Relaxed structures from a DFT study of these cases:
- C on O's site with added H near the interface of amorphous SiO2 on amorphous InGaZnO4
- C on O's site near the interface of amorphous SiO2 on amorphous InGaZnO4

They can include metastable forms and reference structures, such as a clean host or a free molecule. Learned potentials proposed many of the starting structures, and made any amorphous part.

A periodic cell (CGa20HIn20O149Si35Zn20, charge +2, net moment 1 μB), relaxed in r2SCAN:
246
Lattice="11 0 0 0 11 0 0 0 26.3236" pbc="T T T"
Si 9.402 10.196 0.056
O 7.765 10.197 0.193
O 4.644 10.351 0.248
O 6.734 1.877 0.383
Zn 0.452 5.753 0.398
O 9.948 0.677 0.494
O 4.538 3.495 0.543
O 1.593 7.416 0.52
Zn 8.727 2.203 0.623
O 1.882 2.432 0.621
Ga 6.263 0.158 0.749
O 1.941 10.333 0.737
In 5.09 5.517 0.879
O 9.563 6.021 0.873
O 10.219 9.18 1.052
C 6.717 7.885 1.3
In 0.792 0.863 1.561
In 9.082 7.652 1.894
Ga 1.059 8.751 1.855
H 6.759 8.784 1.914
Zn 2.489 3.695 1.959
O 6.408 6.787 2.02
O 8.871 3.387 2.132
O 0.861 4.798 2.13
O 6.128 10.803 2.53
O 3.994 5.403 2.635
Zn 4.503 9.571 2.605
O 2.728 8.612 2.809
Ga 10.494 3.725 2.887
O 0.326 2.101 3.145
O 10.965 7.567 3.087
O 0.641 10.335 3.112
O 5.822 2.822 3.205
O 3.579 0.11 3.43
Zn 7.717 2.78 3.528
O 8.312 8.775 3.47
O 3.032 3.089 3.709
Zn 3.575 7.073 3.709
Ga 4.612 4.06 3.759
Zn 7.664 10.502 3.769
Zn 0.756 5.927 3.888
Ga 2.217 10.122 4.105
In 5.229 1.054 4.166
O 8.585 1.122 4.16
Zn 6.774 7.538 4.171
O 5.077 8.303 4.218
O 10.352 4.578 4.545
In 10.639 0.753 4.654
In 9.857 8.219 4.846
O 8.284 6.699 4.859
O 2.358 6.205 4.957
Ga 2.612 2.244 5.276
O 1.689 0.677 5.407
O 6.479 10.84 5.358
O 7.292 3.218 5.505
O 4.847 4.757 5.452
O 2.236 9.114 5.608
O 9.963 10.057 5.723
In 8.313 4.966 5.816
O 4.357 1.975 5.893
Zn 5.318 9.242 5.995
O 0.061 7.109 6.157
O 10.149 1.997 6.302
Zn 10.967 3.783 6.303
Ga 3.217 5.074 6.341
In 8.015 1.265 6.35
O 1.959 3.613 6.416
Ga 1.84 7.572 6.47
Ga 5.652 3.523 6.729
O 6.384 7.975 7.109
O 4.246 10.171 7.282
In 2.111 10.504 7.273
O 9.671 4.944 7.369
O 2.973 6.489 7.437
O 6.239 1.877 7.558
O 6.812 4.897 7.605
Ga 4.675 0.891 7.73
Zn 10.023 9.987 7.674
Ga 10.249 6.704 7.784
O 4.133 4.007 7.924
O 8.031 10.752 7.941
O 9.256 8.209 8.091
Ga 7.536 8.955 8.11
O 2.906 1.294 8.212
O 1.57 8.64 8.217
Zn 10.512 1.76 8.315
O 0.4 0.064 8.389
O 8.636 2.269 8.454
Ga 2.526 3.072 8.454
Zn 5.851 6.654 8.489
O 0.688 3.275 8.83
Ga 7.949 3.96 8.796
O 0.479 6.185 9.011
Ga 7.134 1.196 9.286
In 2.415 7.029 9.444
O 4.458 7.638 9.533
O 5.29 0.522 9.554
Ga 10.838 4.625 9.766
O 6.69 3.133 9.933
Zn 4.957 4.035 9.947
O 6.991 8.901 9.865
O 8.999 4.953 9.954
Zn 1 9.622 9.986
In 4.946 9.542 10.079
O 3.247 3.018 10.265
O 6.296 5.957 10.449
O 3.505 5.55 10.603
O 2.944 10.115 10.763
O 10.398 10.332 10.79
O 7.793 0.597 10.915
In 3.097 1.122 10.986
In 8.503 9.553 11.146
O 1.471 8.022 11.153
Ga 7.963 5.812 11.301
O 9.755 2.541 11.393
O 0.581 4.926 11.42
Ga 4.815 6.642 11.395
Zn 2.417 4.238 11.558
O 8.979 7.288 11.72
Ga 10.567 0.913 11.778
In 7.711 2.542 11.837
O 1.263 1.631 11.934
O 4.83 8.45 12.081
O 5.678 2.465 12.345
In 0.232 6.869 12.395
Zn 10.523 3.821 12.65
O 7.626 4.559 12.601
In 2.722 8.923 12.801
O 7.657 9.421 13.047
O 3.582 1.065 13.053
O 4.617 5.655 13.104
O 9.925 0.034 13.337
O 2.244 6.828 13.419
Si 5.091 1.475 13.529
O 2.497 4.124 13.486
O 5.917 0.072 13.604
O 10.197 5.504 13.644
Ga 5.8 9.128 13.615
Zn 8.583 7.804 13.677
O 10.481 8.389 13.668
O 1.393 10.218 13.753
Zn 7.897 0.169 13.914
Si 3.158 5.573 13.927
In 1.885 1.988 13.992
O 8.207 2.07 14.049
In 5.999 4.133 13.952
O 10.847 2.655 14.147
Si 10.854 9.904 14.107
O 6.594 7.606 14.402
O 4.089 9.153 14.533
O 5.124 2.441 14.797
Si 9.466 2.529 14.999
Si 9.769 5.433 15.203
O 8.659 6.629 15.439
O 3.47 5.613 15.508
O 9.101 4.01 15.553
O 6.414 5.184 15.602
Si 6.991 6.646 15.657
O 10.355 10.026 15.659
O 2.134 1.991 15.96
O 0.078 5.674 16.092
Si 4.054 9.638 16.104
O 9.73 1.53 16.233
O 5.394 10.532 16.265
O 7.895 10.751 16.413
O 2.744 10.475 16.495
Si 9.506 10.982 16.641
Si 3.599 5.061 17.032
Si 2.476 0.966 17.125
O 4.393 3.679 17.062
O 6.641 7.351 17.06
O 4.215 8.409 17.124
Si 6.515 0.135 17.241
O 6.315 1.728 17.418
O 2.092 4.908 17.624
Si 0.589 5.495 17.605
Si 4.96 2.474 17.946
Si 5.252 7.439 17.896
O 3.79 1.357 18.01
O 4.456 6.047 17.997
O 1.254 0.898 18.175
O 0.573 6.987 18.24
O 9.915 10.713 18.167
O 10.569 4.543 18.432
O 6.497 10.449 18.709
Si 10.909 0.694 19.008
O 10.056 2.052 19.209
O 5.731 8.006 19.344
O 5.333 3.06 19.42
O 2.599 8.069 19.587
Si 10.309 3.559 19.687
Si 1.132 7.383 19.687
Si 5.871 9.539 19.885
O 4.348 9.927 20.302
O 0.278 0.067 20.439
O 3.091 4.078 20.359
O 0.15 8.432 20.428
O 0.613 3.514 20.635
Si 4.657 3.85 20.637
O 9.049 4.068 20.597
O 1.261 6.044 20.575
Si 3.324 8.803 20.841
O 5.283 5.332 20.884
Si 1.728 4.581 21.037
Si 0.61 9.741 21.275
O 6.716 9.672 21.252
O 4.026 7.638 21.749
O 2.174 9.576 21.675
O 4.825 2.993 22.005
Si 4.999 6.389 22.07
Si 8.738 3.94 22.171
O 7.415 3.073 22.468
O 6.442 6.98 22.472
O 1.89 4.667 22.643
O 6.017 0.801 22.711
O 10.82 9.832 22.662
Si 6.728 10.353 22.732
Si 6.012 2.39 22.907
O 10.036 3.335 22.924
O 8.541 5.406 22.892
O 8.883 8.066 22.869
O 8.303 10.635 23.042
Si 7.87 6.857 23.173
O 4.342 5.54 23.327
Si 9.426 9.527 23.351
Si 2.881 5.027 23.841
O 6.07 9.443 23.891
O 5.691 2.73 24.468
Si 10.493 3.366 24.471
O 0.68 2.277 24.661
O 2.308 6.303 24.695
O 2.907 3.672 24.767
O 7.624 6.846 24.793
O 9.742 9.596 24.935
O 2.921 0.872 25.128
O 10.837 4.851 25.071
O 2.914 9.028 25.1
Si 2.165 2.33 25.329
O 9.085 3.09 25.294
In 8.618 5.17 25.612
In 6.247 8.358 25.551
Si 2.772 7.503 25.685
Si 3.113 10.442 25.917
Si 5.867 3.105 26.017
O 6.712 4.513 26.205
O 4.307 7.138 26.166

A periodic cell (CGa20HIn20O149Si35Zn20, charge +2, net moment 1 μB), relaxed in r2SCAN:
246
Lattice="11 0 0 0 11 0 0 0 26.3236" pbc="T T T"
O 4.783 10.14 0.069
O 7.657 9.765 0.238
Si 9.341 9.942 0.153
O 6.792 1.676 0.328
Zn 0.544 5.646 0.425
O 4.702 3.436 0.474
O 1.969 2.314 0.619
O 1.716 7.301 0.593
O 9.816 0.415 0.695
Zn 8.761 2.062 0.672
O 2.015 10.227 0.707
O 9.647 5.952 0.769
Ga 6.305 10.986 0.793
In 5.454 5.392 0.909
O 10.148 8.877 1.077
In 0.827 0.724 1.549
Zn 2.58 3.663 1.927
Ga 1.043 8.566 1.924
In 8.968 7.384 2.006
O 8.867 3.261 2.17
O 0.884 4.673 2.16
C 6.734 6.489 2.316
H 6.371 7.537 2.402
O 3.999 5.264 2.515
O 6.109 10.617 2.542
Zn 4.561 9.377 2.848
Ga 10.512 3.608 2.872
O 2.722 8.473 2.874
O 0.3 1.96 3.124
O 10.945 7.374 3.092
O 0.648 10.174 3.069
O 5.847 2.714 3.185
O 3.551 10.996 3.349
O 6.868 5.9 3.503
Zn 7.724 2.62 3.56
O 8.296 8.6 3.594
O 3.102 2.98 3.682
Ga 4.677 4.013 3.721
Zn 3.639 6.906 3.671
Zn 7.541 10.294 3.901
Zn 0.781 5.798 3.959
In 5.14 1.004 4.126
Ga 2.205 10.037 4.114
O 8.523 0.928 4.262
O 5.079 8.151 4.343
O 10.301 4.48 4.531
In 10.614 0.691 4.687
In 9.977 8.187 4.835
O 2.401 6.123 4.935
Zn 6.805 7.494 4.919
Ga 2.591 2.221 5.267
O 1.701 0.624 5.362
O 4.819 4.678 5.431
O 6.272 10.749 5.365
O 7.297 3.191 5.517
In 8.384 4.925 5.585
O 8.488 6.917 5.651
O 2.557 9.096 5.653
O 10.503 9.903 5.751
O 4.315 1.885 5.905
O 0.178 7.001 6.123
Zn 5.005 9.249 6.053
O 10.125 1.909 6.346
Ga 3.202 5.039 6.333
In 7.972 1.263 6.415
O 1.909 3.593 6.378
Zn 10.921 3.682 6.447
Ga 1.901 7.577 6.479
Ga 5.658 3.554 6.738
O 6.268 7.963 7.014
In 2.025 10.502 7.269
O 9.547 4.84 7.352
O 3.051 6.482 7.423
O 6.179 1.867 7.589
O 6.719 4.933 7.587
O 4.236 10.15 7.586
O 8.211 10.57 7.6
Ga 4.557 0.965 7.709
Ga 10.163 6.63 7.653
Zn 10.081 9.851 7.666
O 4.07 3.961 7.893
Ga 7.543 8.892 7.957
O 2.776 1.315 8.121
O 1.533 8.623 8.149
O 9.246 8.121 8.194
Zn 10.378 1.666 8.42
Ga 2.42 3.073 8.432
Zn 5.76 6.648 8.444
O 0.361 0.022 8.474
O 8.523 2.269 8.472
Ga 7.97 4.055 8.691
O 0.571 3.255 8.772
O 0.465 6.122 8.864
Ga 6.86 1.49 9.418
In 2.339 7.026 9.41
O 4.386 7.663 9.506
O 5.068 0.735 9.655
Ga 10.804 4.646 9.742
O 6.886 9.09 9.673
In 4.803 9.632 9.831
O 6.631 3.326 9.925
Zn 4.849 4.124 9.889
O 8.974 4.973 9.948
Zn 0.934 9.695 10.023
O 3.14 3.058 10.221
O 6.299 6.116 10.422
O 3.504 5.577 10.575
O 2.859 10.162 10.727
O 10.315 10.399 10.85
O 7.677 0.727 10.87
In 3.124 1.165 10.994
In 8.377 9.678 11.004
O 1.4 8.048 11.095
Ga 7.942 5.882 11.26
Ga 4.792 6.748 11.342
O 9.764 2.577 11.419
O 0.553 4.992 11.381
Zn 2.382 4.291 11.533
O 8.969 7.347 11.684
Ga 10.567 0.952 11.853
In 7.734 2.652 11.873
O 1.265 1.662 11.963
O 4.777 8.542 12.026
O 5.684 2.523 12.33
In 0.158 6.946 12.373
O 7.597 4.658 12.591
Zn 10.562 3.877 12.657
In 2.698 8.968 12.748
O 7.604 9.509 12.922
O 3.589 1.119 13.054
O 4.573 5.746 13.07
O 9.913 0.095 13.418
O 2.194 6.89 13.384
Si 5.096 1.547 13.525
O 2.468 4.183 13.456
Ga 5.757 9.213 13.544
O 5.919 0.149 13.645
Zn 8.531 7.909 13.599
O 10.217 5.55 13.656
O 10.429 8.437 13.71
O 1.371 10.232 13.741
Zn 7.896 0.214 13.889
In 5.943 4.233 13.906
Si 3.117 5.643 13.891
In 1.893 2.052 13.999
O 8.202 2.129 14.037
O 10.843 2.711 14.16
Si 10.842 9.94 14.152
O 6.595 7.714 14.35
O 4.058 9.218 14.498
O 5.095 2.539 14.773
Si 9.452 2.591 14.999
Si 9.74 5.499 15.203
O 8.628 6.694 15.405
O 9.073 4.072 15.544
O 3.421 5.652 15.476
O 6.363 5.284 15.552
Si 6.966 6.734 15.602
O 10.395 10.09 15.721
O 2.104 2.047 15.972
O 0.013 5.734 16.148
Si 4.019 9.69 16.072
O 9.703 1.6 16.245
O 5.371 10.562 16.246
O 7.897 10.788 16.396
O 2.719 10.537 16.491
Si 9.502 0.052 16.662
O 4.386 3.716 17.031
Si 3.569 5.085 16.992
O 6.593 7.435 17.002
Si 2.446 1.02 17.135
O 4.153 8.451 17.088
Si 6.503 0.163 17.204
O 6.297 1.756 17.383
O 2.069 4.895 17.595
Si 0.583 5.527 17.633
Si 5.203 7.478 17.838
Si 4.95 2.511 17.915
O 3.769 1.408 18.012
O 4.418 6.083 17.952
O 1.227 0.968 18.2
O 9.874 10.824 18.209
O 0.659 7.014 18.273
O 10.576 4.61 18.523
O 6.479 10.47 18.666
Si 10.895 0.766 19.062
O 10.056 2.13 19.335
O 5.696 8.013 19.293
O 5.348 3.106 19.381
O 2.682 8.086 19.646
Si 1.207 7.413 19.719
Si 10.332 3.644 19.793
Si 5.919 9.526 19.841
O 3.118 4.122 20.366
O 0.212 8.472 20.427
O 4.447 9.93 20.41
O 0.292 0.098 20.477
Si 4.688 3.884 20.609
O 1.31 6.094 20.643
O 0.65 3.571 20.72
O 9.113 4.216 20.749
O 5.321 5.363 20.87
Si 3.393 8.815 20.911
Si 1.782 4.629 21.091
O 6.893 9.598 21.127
Si 0.655 9.767 21.297
O 2.223 9.607 21.706
O 4.077 7.634 21.828
O 4.869 3.023 21.974
Si 5.051 6.371 22.096
Si 8.792 3.982 22.31
O 6.172 0.824 22.366
O 7.441 3.153 22.538
O 6.506 6.935 22.519
Si 6.815 10.363 22.559
O 1.983 4.699 22.695
O 10.863 9.787 22.691
Si 6.059 2.351 22.82
O 10.08 3.304 22.999
O 8.918 8.017 23.011
O 8.355 10.598 23.028
O 8.569 5.389 23.232
O 4.448 5.485 23.355
Si 7.85 6.879 23.366
Si 9.473 9.506 23.397
O 6.003 9.545 23.684
Si 3.015 4.911 23.892
O 5.699 2.427 24.403
Si 10.626 3.237 24.523
O 0.796 2.121 24.635
O 3.03 3.499 24.717
O 2.524 6.107 24.893
O 7.476 6.965 24.971
O 9.769 9.616 24.976
O 3.032 0.741 25.118
O 0.008 4.715 25.095
O 2.995 8.869 25.094
Si 2.271 2.194 25.326
In 6.001 8.474 25.349
O 9.271 2.931 25.39
In 8.731 5.051 25.549
Si 2.921 7.385 25.798
Si 5.956 2.923 25.911
O 6.863 4.288 25.941
Si 3.174 10.306 25.889
O 4.528 7.164 26.255

A periodic cell (CGa20HIn20O149Si35Zn20, charge +1), relaxed in r2SCAN:
246
Lattice="11 0 0 0 11 0 0 0 26.3236" pbc="T T T"
O 4.546 2.938 0.055
C 4.423 7.38 0.092
Si 9.251 9.823 0.079
In 4.735 5.177 0.238
O 7.58 9.553 0.247
O 9.639 0.319 0.34
O 6.958 1.668 0.355
Zn 9.006 2.023 0.582
Zn 0.304 5.924 0.635
O 1.436 7.64 0.583
Ga 6.408 10.958 0.719
O 2.24 2.843 1.014
O 9.294 5.973 1.015
O 2.912 10.729 1.127
O 9.976 8.893 1.219
O 4.799 7.854 1.461
O 8.958 3.165 2.134
H 4.649 7.089 2.056
Ga 0.724 8.681 2.108
In 8.745 7.454 2.175
In 1.999 1.191 2.315
O 0.763 4.915 2.293
O 4.292 5.246 2.354
O 5.874 10.758 2.44
Zn 4.178 9.563 2.462
Zn 2.599 4.213 2.552
Ga 10.517 3.654 2.902
O 2.395 8.502 3.031
O 5.903 2.838 3.092
O 0.646 10.395 3.071
O 10.679 7.491 3.259
O 0.395 2.108 3.355
Zn 7.743 2.439 3.4
O 3.059 2.626 3.636
Ga 5.459 4.549 3.641
O 7.955 8.515 3.714
O 3.425 10.966 3.661
Zn 7.209 10.278 3.811
O 6.93 5.656 3.895
In 4.991 1.258 4.07
O 8.447 0.778 4.162
Zn 0.519 5.936 4.161
Zn 3.399 7.258 4.17
Ga 2.021 9.959 4.301
O 4.983 8.249 4.37
In 10.513 0.664 4.608
O 10.144 4.493 4.567
O 2.372 5.763 4.629
Zn 6.623 7.348 4.958
In 9.698 8.243 4.991
Ga 2.486 2.182 5.325
O 6.122 10.929 5.314
O 4.722 4.599 5.377
O 1.591 0.579 5.507
O 7.151 3.077 5.534
In 8.189 4.894 5.466
O 2.448 8.958 5.763
O 10.53 9.879 5.766
O 8.434 6.913 5.93
O 4.209 1.906 6.004
Zn 4.982 9.368 6.004
O 0.085 6.943 6.08
Ga 3.085 4.983 6.215
In 7.818 1.204 6.347
O 9.977 1.833 6.306
O 1.769 3.552 6.377
Zn 10.755 3.615 6.351
Ga 5.527 3.484 6.697
Ga 1.641 7.631 6.729
O 6.143 7.951 6.998
O 9.365 4.734 7.307
O 2.842 6.406 7.337
In 1.946 10.518 7.353
Ga 9.896 6.554 7.547
O 8.108 10.469 7.452
O 6.082 1.827 7.649
O 6.567 4.887 7.587
O 4.147 10.147 7.585
Ga 4.464 0.959 7.748
Zn 9.974 9.884 7.677
O 3.944 3.97 7.878
Ga 7.466 8.812 7.937
O 2.694 1.298 8.246
O 9.192 8.122 8.249
O 1.456 8.646 8.295
Zn 10.28 1.672 8.374
Ga 2.321 3.083 8.425
Zn 5.653 6.571 8.381
O 0.252 0.022 8.508
O 8.426 2.211 8.475
Ga 7.885 4.009 8.623
O 0.482 3.237 8.782
O 0.314 6.135 8.762
Ga 6.774 1.472 9.429
In 2.241 6.918 9.436
O 4.288 7.596 9.445
O 6.811 9.082 9.648
O 4.985 0.681 9.707
Ga 10.712 4.663 9.682
Zn 4.777 4.083 9.841
In 4.718 9.569 9.793
O 6.563 3.311 9.929
O 8.882 4.934 9.907
Zn 0.843 9.643 10.059
O 3.076 3.045 10.221
O 6.245 6.107 10.402
O 3.429 5.541 10.584
O 2.78 10.11 10.725
O 7.619 0.703 10.862
In 3.055 1.126 10.937
O 10.25 10.351 10.89
In 8.302 9.661 10.973
O 1.343 7.988 11.096
Ga 7.882 5.846 11.229
O 0.487 4.987 11.325
Ga 4.741 6.706 11.312
O 9.717 2.543 11.419
Zn 2.298 4.235 11.528
O 8.928 7.295 11.68
In 7.696 2.635 11.85
Ga 10.518 0.924 11.856
O 1.217 1.632 11.954
O 4.74 8.503 11.974
O 5.651 2.512 12.321
In 0.103 6.914 12.371
Zn 10.528 3.855 12.623
O 7.573 4.635 12.581
In 2.66 8.937 12.709
O 7.576 9.486 12.908
O 3.543 1.09 13.01
O 4.537 5.705 13.039
O 9.878 0.08 13.439
O 2.418 4.156 13.449
O 2.163 6.866 13.367
Si 5.047 1.512 13.485
Ga 5.735 9.18 13.483
O 5.886 0.124 13.59
Zn 8.497 7.881 13.568
O 10.254 5.509 13.684
O 10.392 8.416 13.707
O 1.343 10.203 13.711
Zn 7.858 0.196 13.912
In 5.9 4.184 13.874
Si 3.083 5.615 13.859
In 1.863 2.007 13.995
O 8.174 2.124 14.042
O 10.821 2.696 14.133
Si 10.82 9.916 14.139
O 6.557 7.666 14.302
O 4.042 9.195 14.434
O 5.029 2.488 14.745
Si 9.439 2.583 14.984
Si 9.745 5.484 15.219
O 3.406 5.64 15.44
O 8.61 6.667 15.361
O 6.352 5.234 15.511
Si 6.948 6.688 15.548
O 9.081 4.058 15.559
O 10.425 10.074 15.721
O 1.993 1.971 15.987
Si 4.024 9.657 16.006
O 9.72 1.601 16.235
O 10.977 5.758 16.212
O 5.376 10.531 16.177
O 7.907 10.811 16.254
O 2.733 10.498 16.442
Si 9.508 0.051 16.618
Si 3.573 5.055 16.942
O 4.393 3.692 16.957
O 6.592 7.385 16.952
O 4.162 8.407 16.999
Si 6.521 0.155 17.1
Si 2.423 0.951 17.131
O 6.283 1.736 17.32
O 2.084 4.812 17.548
Si 0.616 5.475 17.658
Si 5.2 7.45 17.78
Si 4.939 2.495 17.862
O 4.401 6.063 17.907
O 3.755 1.397 17.968
O 1.259 0.771 18.248
O 9.811 10.807 18.174
O 0.764 6.928 18.357
O 10.639 4.522 18.538
O 6.605 10.431 18.533
Si 10.899 0.614 19.085
O 5.706 8.019 19.212
O 5.345 3.131 19.304
O 10.204 2.04 19.414
O 2.795 8.213 19.554
Si 1.469 7.299 19.746
Si 6.031 9.525 19.728
Si 10.473 3.566 19.828
O 4.59 10.053 20.282
O 1.923 5.938 20.487
O 0.171 10.811 20.456
O 0.449 8.172 20.649
O 0.801 3.573 20.73
Si 4.87 3.845 20.653
O 5.096 5.455 20.722
O 9.295 4.123 20.816
Si 3.512 8.973 20.804
O 3.292 3.637 20.869
O 7.065 9.531 20.956
Si 1.992 4.507 21.215
Si 0.743 9.607 21.36
O 2.343 9.741 21.616
O 4.222 7.83 21.726
O 5.653 3.206 21.9
Si 5.077 6.486 21.962
O 6.369 0.691 22.264
O 6.62 6.808 22.28
Si 9.109 3.864 22.4
Si 7.021 10.219 22.43
O 8.091 2.653 22.649
Si 6.549 2.201 22.755
O 1.964 4.845 22.812
O 9.037 7.809 22.835
O 0.034 9.581 22.801
O 8.56 10.414 22.921
O 10.499 3.558 23.143
O 8.508 5.2 23.179
Si 7.907 6.735 23.218
O 4.417 5.766 23.297
Si 9.58 9.254 23.381
O 6.237 9.317 23.48
Si 2.935 5.466 23.916
O 6.075 2.321 24.294
O 2.403 6.85 24.571
Si 10.874 3.665 24.724
O 7.514 6.85 24.808
O 1.192 2.816 25.023
O 9.677 9.183 24.986
O 3.121 4.382 25.152
O 10.901 5.23 25.214
In 5.973 8.42 25.228
O 3.066 1.2 25.253
O 2.734 9.41 25.255
O 9.463 3.209 25.474
In 8.557 5.133 25.629
Si 6.065 2.745 25.831
Si 2.705 2.755 25.765
Si 2.668 7.867 25.813
O 5.031 10.454 25.924
Si 3.408 10.761 25.91
O 6.656 4.27 26.071

A periodic cell (CGa20HIn20O149Si35Zn20, net moment 1 μB), relaxed in r2SCAN:
246
Lattice="11 0 0 0 11 0 0 0 26.3236" pbc="T T T"
O 4.611 2.966 0.105
O 7.614 9.79 0.091
Si 9.29 9.924 0.053
O 9.824 0.393 0.236
C 5.028 7.36 0.348
O 6.997 1.695 0.362
In 4.854 5.175 0.38
O 1.169 7.803 0.531
Zn 9.055 2.031 0.581
Ga 6.347 0.02 0.704
Zn 0.274 5.97 0.681
O 3.767 7.948 0.707
O 2.27 2.847 1.033
O 9.361 5.92 1.102
O 2.908 10.8 1.113
H 5.662 7.454 1.246
O 9.811 8.999 1.291
O 8.909 3.146 2.144
In 8.468 7.474 2.082
Ga 0.524 8.714 2.147
In 1.921 1.184 2.323
O 0.742 4.92 2.313
O 5.798 10.715 2.401
O 4.173 5.276 2.473
Zn 4.085 9.527 2.481
Zn 2.528 4.166 2.572
Ga 10.447 3.701 2.912
O 2.238 8.473 3.016
O 5.842 2.849 3.094
O 0.58 10.436 3.08
O 10.538 7.492 3.243
O 0.339 2.148 3.362
Zn 7.689 2.46 3.422
Zn 3.443 7.008 3.623
O 3.018 2.605 3.658
Ga 5.4 4.537 3.7
O 3.33 10.954 3.653
Zn 7.127 10.288 3.825
O 7.876 8.546 3.858
In 4.899 1.255 4.046
O 6.841 5.66 3.991
Zn 0.452 5.994 4.143
O 4.842 8.257 4.115
O 8.382 0.787 4.181
Ga 1.948 9.912 4.296
In 10.467 0.67 4.612
O 10.07 4.528 4.58
O 2.306 5.822 4.618
Zn 6.495 7.415 4.853
In 9.633 8.251 4.983
Ga 2.435 2.192 5.348
O 5.978 10.915 5.284
O 4.647 4.582 5.41
O 1.538 0.607 5.521
O 7.098 3.087 5.539
In 8.117 4.938 5.536
O 10.605 9.846 5.736
O 2.509 9.032 5.79
Zn 4.784 9.333 5.876
O 4.161 1.915 6.021
O 8.465 6.923 6.073
O 0.095 6.976 6.076
Ga 3.006 5.021 6.16
In 7.769 1.21 6.332
O 9.94 1.844 6.303
Zn 10.71 3.632 6.309
O 1.733 3.576 6.394
Ga 5.466 3.472 6.714
Ga 1.681 7.65 6.658
O 6.05 7.94 6.857
O 9.355 4.717 7.346
O 2.845 6.411 7.329
O 8.105 10.389 7.253
In 1.902 10.532 7.346
Ga 9.876 6.589 7.528
O 6.053 1.805 7.648
O 6.545 4.882 7.577
Zn 9.959 9.861 7.627
O 4.129 10.135 7.59
Ga 4.431 0.942 7.727
Ga 7.431 8.762 7.795
O 3.935 3.96 7.922
O 2.669 1.291 8.27
Zn 5.575 6.557 8.281
O 9.158 8.146 8.313
O 1.45 8.638 8.268
Zn 10.262 1.678 8.351
Ga 2.309 3.084 8.441
O 0.203 0.01 8.506
O 8.392 2.183 8.465
Ga 7.875 3.995 8.613
O 0.475 3.217 8.814
O 0.284 6.141 8.76
Ga 6.731 1.466 9.429
In 2.216 6.914 9.403
O 4.283 7.573 9.412
O 6.778 9.105 9.513
O 4.956 0.679 9.714
Ga 10.691 4.662 9.659
In 4.69 9.56 9.722
Zn 4.758 4.081 9.838
O 6.546 3.304 9.925
O 8.864 4.878 9.934
Zn 0.823 9.62 10.029
O 3.061 3.04 10.247
O 6.24 6.097 10.394
O 3.4 5.551 10.582
O 2.768 10.09 10.713
O 7.61 0.683 10.836
In 3.052 1.108 10.924
In 8.283 9.622 10.851
O 10.238 10.305 10.902
O 1.333 7.975 11.086
Ga 7.869 5.829 11.219
O 0.464 4.977 11.317
Ga 4.733 6.701 11.277
O 9.717 2.504 11.426
Zn 2.277 4.244 11.525
O 8.933 7.266 11.663
Ga 10.515 0.884 11.846
In 7.698 2.632 11.817
O 4.735 8.49 11.949
O 1.214 1.583 11.957
O 5.664 2.505 12.319
In 0.097 6.902 12.36
Zn 10.51 3.844 12.609
O 7.588 4.621 12.584
In 2.661 8.924 12.681
O 7.565 9.477 12.804
O 3.554 1.085 13.007
O 4.546 5.698 13.027
O 2.426 4.152 13.448
O 2.171 6.861 13.361
Ga 5.745 9.177 13.435
O 9.89 0.062 13.452
Si 5.059 1.505 13.48
Zn 8.495 7.9 13.523
O 5.903 0.117 13.579
O 10.29 5.497 13.701
O 10.384 8.398 13.718
O 1.35 10.165 13.723
Zn 7.878 0.188 13.812
Si 3.095 5.612 13.847
In 5.911 4.18 13.864
In 1.866 2.005 13.977
O 8.185 2.113 14.033
O 10.83 2.696 14.124
Si 10.826 9.894 14.152
O 6.6 7.701 14.303
O 4.071 9.194 14.415
O 5.048 2.48 14.743
Si 9.448 2.576 14.973
Si 9.764 5.478 15.229
O 3.422 5.644 15.43
O 8.632 6.659 15.364
O 6.352 5.258 15.488
Si 6.977 6.699 15.538
O 9.092 4.05 15.556
O 10.435 10.066 15.737
O 2 1.966 15.972
Si 4.06 9.667 15.98
O 9.747 1.605 16.229
O 5.389 10.571 16.169
O 10.977 5.75 16.25
O 7.922 10.831 16.263
O 2.758 10.496 16.41
Si 9.521 0.06 16.62
Si 3.603 5.066 16.931
O 4.429 3.705 16.951
O 6.626 7.386 16.95
O 4.207 8.427 16.986
Si 6.538 0.18 17.097
Si 2.442 0.94 17.104
O 6.295 1.757 17.362
O 2.119 4.806 17.542
Si 0.654 5.472 17.679
Si 5.233 7.464 17.773
Si 4.937 2.509 17.878
O 4.422 6.082 17.896
O 3.76 1.403 17.952
O 1.293 0.725 18.227
O 9.821 10.839 18.183
O 0.83 6.922 18.382
O 6.63 10.438 18.52
O 10.705 4.523 18.59
Si 10.947 0.598 19.087
O 5.739 8.032 19.206
O 5.266 3.15 19.336
O 10.333 2.043 19.462
O 2.85 8.242 19.556
Si 6.077 9.536 19.723
Si 1.548 7.298 19.764
Si 10.563 3.572 19.885
O 4.645 10.074 20.291
O 0.213 10.77 20.443
O 2.047 5.951 20.501
Si 4.906 3.868 20.719
O 0.524 8.144 20.687
O 0.874 3.649 20.813
O 9.342 4.073 20.843
O 5.13 5.479 20.753
Si 3.569 8.994 20.812
O 7.13 9.548 20.933
O 3.356 3.663 21.105
Si 2.057 4.577 21.339
Si 0.799 9.595 21.375
O 2.397 9.758 21.623
O 4.279 7.855 21.731
O 5.811 3.243 21.884
Si 5.137 6.517 21.991
O 6.446 0.709 22.247
O 6.689 6.827 22.281
Si 9.173 3.851 22.436
Si 7.08 10.228 22.414
O 8.182 2.627 22.74
Si 6.628 2.205 22.779
O 9.115 7.813 22.816
O 0.095 9.589 22.816
O 1.999 5.036 22.912
O 8.615 10.404 22.925
O 10.576 3.589 23.166
O 8.56 5.197 23.154
Si 7.99 6.73 23.206
O 4.481 5.829 23.34
O 6.261 9.331 23.438
Si 9.641 9.251 23.395
Si 3.026 5.564 24.031
O 6.078 2.312 24.294
Si 10.944 3.739 24.748
O 2.609 6.926 24.811
O 7.634 6.868 24.792
O 1.275 2.904 25.023
O 9.734 9.185 25.001
O 3.116 1.283 25.238
O 3.212 4.448 25.231
O 10.982 5.305 25.207
In 6.182 8.5 25.236
O 2.65 9.527 25.225
O 9.553 3.266 25.512
In 8.62 5.174 25.698
Si 2.76 2.814 25.794
Si 6.114 2.766 25.827
Si 2.487 8.078 25.94
O 5.01 10.495 25.874
Si 3.404 10.836 25.898
O 6.732 4.269 26.039
